First-principles data

Crystal & Symmetry & System & Method & Remark & Result \\
\hline
monoclinic Mg₂ZnCd₃SeSTe₄ & Cm, monoclinic & - & MACE-MPA-0 (machine-learned potential) & - & formation enthalpy -0.7 eV/atom \\
tetragonal Sc₄NbCo₅ & P4/mmm, tetragonal & (110) slab, 8.7 Å film & PET-OMat-S (machine-learned potential) & - & specific surface energy 1.5 J/m2 \\
rhombohedral Sc₄Au₂CuGa & R3̄m, rhombohedral & - & HISS & - & density of states within about 0.4 eV of the Fermi energy 0.440 states/eV per atom \\
orthorhombic Rb₂PdSe₂ & Immm, orthorhombic & - & hybrid DFT (HSE06) & - & G_H 13.84 GPa; isotropic Young's modulus in the Voigt–Reuss–Hill (VRH) scheme 35.73 GPa; ν (Hill average) 0.291; polycrystalline P-wave velocity 3.112 km s⁻¹; shear sound speed (polycrystalline) 1.690 km s⁻¹; elastic Debye temperature θ_D 181.0 K \\
LaIrAs2 & R-3m & (11-20) surface, 6.1 Å film & optB88-vdW & - & work function Φ 3.8 eV \\
tetragonal CaMnRhP₂ & I4̄m2, tetragonal & - & PET-OMat-S (machine-learned potential) & - & incompressibility 85 GPa \\
Pd3Au4Bi & I4/mmm & Ag substituting for Pd (next to 8 Au and 4 Pd), 1 in 15 & DFT (r2SCAN) & - & substitution energy E_sub 0.0 eV \\
orthorhombic PdCu₂Si & Fmmm, orthorhombic & - & DFT (r2SCAN) & - & volume per atom 13 Å³ per atom \\
monoclinic CdHg₂S₃ & C2, monoclinic & - & HSE06+D3(BJ) & - & calculated largest eigenvalue gap in the neighborhood of the Fermi level 2.213 eV; calculated E_gap (HOMO-LUMO) 2.213 eV \\
monoclinic IrAsTe & P2₁/c, monoclinic & (010) slab, 12.3 Å film & DFT (LDA) & doubtful: it includes the strain energy of another functional's geometry & specific surface energy 1.6 J/m2 \\
TiO₂-II & - & Ag_{Ti}, 25% Ag & WC & doubtful: the moment doesn't fit the electron count, so bands are partly filled on this k-mesh & net spin magnetic moment per cell 0.779 μ_B; maximum local spin moment 0.232 μ_B \\
monoclinic Ca₂CrTaO₆ & C2/m, monoclinic & neutral V_{Ca}, 40-atom cell, from the pure elements & hybrid DFT (HSE06) & not the ground state; doubtful: it includes the strain energy of another functional's geometry & defect formation energy 8.4 eV \\